Simulation summary

Hf3TiCN3 [No. 99] by DFT (PBEsol) -> DOS within ~0.2 eV of E_F 0.316 states/eV per atom, Voigt–Reuss–Hill shear modulus 182.1 GPa, Young's modulus (Voigt–Reuss–Hill average) 445.6 GPa, elastic modulus C11 503.7 GPa, elastic modulus C12 198.3 GPa, elastic modulus C13 108.6 GPa
Au2Cu2SnSb [No. 107], +1% (001) biaxial strain by r2SCAN meta-GGA -> ε_zz (z normal to the (001) plane) -1.087 %
Sr3S2Se [No. 164] by PET-OMAD-S (machine-learned potential) -> Voigt–Reuss–Hill shear modulus 30.11 GPa, Young's modulus (Voigt–Reuss–Hill average) 74.66 GPa, elastic modulus C11 85.42 GPa, elastic modulus C12 24.79 GPa, elastic modulus C13 33.04 GPa, elastic modulus C33 77.60 GPa
CaPd3Ge [No. 99] by WC -> DOS within ~0.2 eV of E_F 0.263 states/eV per atom
Bi2S2Se [No. 166] by r2SCAN+D3(BJ) -> theoretical direct band gap 1.088 eV
Ga3AlP2As2 [No. 156] by HSE06 hybrid DFT -> theoretical direct band gap 1.832 eV
CrMnCoSi [No. 216] by WC (remark: doubtful) -> theoretical VBM–CBM gap 0.00 eV
Ba2Cu3S5 [No. 65] by DFT (PBEsol) -> lowest q = 0 optical phonon frequency ν_opt (minus sign if imaginary) 33.58 cm-1